First-principles data

* amorphous phase of TiO<sub>2</sub>, reaction Ti-O + CH3OH → Ti-OCH3 + H-O of one molecule with one Ti-O bond, before any molecule comes, for a single 1.93 Å bond picked because its product lies low, with 5 O on the attacked Ti and 2 Ti on the leaving O at 155° to the bond: r²SCAN+rVV10 (remark: a learned potential made the glass) atoms-in-molecules (AIM) charge on the Ti undergoing attack 2.32 e, net Bader charge on the departing O -1.10 e